MgO, Hg_Mg center, charge -1, spin 1/2, about Oh symmetry, nucleus: Mg with 6 O at 2.08 to 2.10 Å, 5.95 Å from the atom with the most spin, mean of 12 alike by r2SCAN on HSE06 geometries -> ²⁵Mg quadrupolar coupling constant CQ -0.82 MHz, net spin within the atom's Voronoi cell 0.001 electrons